Calculated properties

1. pectolite (NaCa2Si3O8(OH)): r2SCAN density 2.88 g/cm³, energy above competing phases -21 meV/atom, cohesive energy 5.88 eV/atom; vs experimental value: density 2.9 g/cm³ (pectolite)
2. CaCrO4 in I41/a: r2SCAN density 3.51 g/cm³, energy above competing phases 27 meV/atom, cohesive energy 5.32 eV/atom; vs experimental value: CaCrO4 (I41/amd): density 3.12 g/cm³
3. Nb2Ni2In in Cmmm, without spin polarization: r2SCAN density 9.02 g/cm³, cohesive energy 5.08 eV/atom, states at Fermi level 0.573 per eV per atom
4. Li2RuNbO6 in R3: r2SCAN density 4.96 g/cm³, cohesive energy 5.40 eV/atom
5. ordered Mg0.25Zn0.75Te in P-43m: r2SCAN+rVV10 density 5.16 g/cm³, energy above competing phases 17 meV/atom, cohesive energy 2.75 eV/atom
6. NaSrSb in P63/mmc: r2SCAN density 4.11 g/cm³, cohesive energy 2.77 eV/atom
7. pyrite-type OsSe2: PBE density 10.66 g/cm³, energy above competing phases -169 meV/atom, cohesive energy 4.72 eV/atom, states at Fermi level 0.05 per eV per atom; vs experimental value: cohesive energy 4.42 eV per atom (heats of formation)
8. LiMg2PS in P3m1: r2SCAN density 2.18 g/cm³, energy above competing phases 64 meV/atom